{"compound": "HgZn3Te4", "space_group": "P3m1", "system": "+3% biaxial strain in the (11-20) plane", "method": "DFT (PBE)", "volume per atom [Å^3/atom]": 33}
{"compound": "monoclinic Sc4AlGaN6", "space_group": "C2/m", "method": "PET-OMat-S (machine-learned potential)", "volume per atom [Å^3/atom]": 11}